crystal & space group & case & method & result \\
\hline
MgZn5O6 & P3m1 & (0001) in-plane biaxial strain of +2%, no out-of-plane cell relaxation & PET-OMat-S+D3(BJ) (machine-learned potential) & E_strained − E_unstrained 8.567 meV atom⁻¹; ⟨σ∥⟩ (tension positive) 5.532 GPa \\
TiGe & F-43m & on the lattice of SnGe & PBE & average nearest-neighbour interatomic distance 2.687 Å; average Ti-site bond length (4 nearest neighbors) 2.687 Å \\